Computed values

## hexagonal close-packed Al, substitutional Li impurity, 2.78% Li substitution
LAK results
remark: doubtful
density of states within about 0.4 eV of the Fermi energy: 0.345 states/eV per atom

## orthorhombic BiInTi6 (No. 38), neutral antisite Ti on the In sublattice, relative to the pure elements, supercell of 32 atoms
r2SCAN results
defect formation enthalpy ΔH_f: 0.9 eV

## tetragonal Ga4CoRh3 (No. 123)
r2SCAN results
atomic volume: 13 Å^3/atom

## CaZn2GaSi (I-4m2), Au substituting for Ga, 1 in 5
r2SCAN results
substitutional energy: -0.3 eV

## Nb6Mo5Al (Immm)
HSE06 results
density of states within about 0.4 eV of the Fermi energy: 0.511 states/eV per atom

## tetragonal GaAgSc2 (No. 123)
LDA results
density of states within about 0.2 eV of the Fermi energy: 0.753 states/eV per atom
average Fermi velocity: 3.127 10⁵ m/s

## TiHf2Mg3N6, film with its surfaces parallel to the (100) planes, thickness t ≈ 13 Å (ordered-cell indices), Ca substitution at the outermost Mg sites
PBEsol results
ionization potential: 2.8 eV

## Co3Al2B2 (Cmmm), (100) surface, 4.4 Å film
r2SCAN results
density of states within about 0.2 eV of the Fermi energy: 0.499 states/eV per atom
spin polarisation in the vicinity of the Fermi level: -20.03 %
maximum site-projected spin moment: 1.486 μB